sodium rhenium fluoride (NaReF₆) (Fm3̄m), chromium dopant on a rhenium site (CrRe), 1 in every 4 substituted; DFT (r2SCAN) (remark: doubtful: the run may have ended in a false, metastable or unconverged electronic or spin state); average DOS within approximately ±0.4 eV of the Fermi level: 0.422 states/eV per atom; spin polarization near the Fermi level: 99.98 %; highest spin moment of any atom: 1.510 Bohr magnetons
intermetallic V₂Mo, (110)-oriented film, approximately 11 Å thick, with Si on the outermost V sites; hybrid DFT (HSE06); theoretical electronic band gap: 0.00 eV
CaRh2GaGe (I4mm), neutral Ca vacancy, 25-atom cell; hybrid DFT (HSE06); average DOS within approximately ±0.4 eV of the Fermi level: 0.346 states/eV per atom
AuAgC₄N₄ (P2/c), copper dopant on a silver site (CuAg), 1 in every 4 substituted; PBEsol+D3; theoretical largest energy gap near the Fermi level: 2.021 eV; theoretical energy gap between occupied and unoccupied states: 2.021 eV